Simulation summary

RPBE//rev-vdW-DF2 run on loss of one H atom from adsorbed SiH4 to the Mo(110) surface, leaving SiH3* and H*, at a N(CH3)2 precoverage of 4.5 per nm², lateral cell area: 1.12 nm² (remark: the layer rearranges into a higher form than its reference, and a lower one may exist; an adsorbed state may be short-lived; it may split as it lands) finished: activation barrier from the adsorbed reactant = 0.13 eV